First-principles data

Task: estimate the rVV10 result for SnO [#31].
Answer: calculated smallest valence-to-conduction band gap at the same k-point 2.076 eV
As measured, SnO (P4/nmm) has a smallest direct gap of 2.27 eV.

Q: What does r2SCAN give for In3PSb2 [I4/mmm] (+0.8% uniaxial strain along [100])?
A: The cell volume per atom is 26.0 Å3/atom.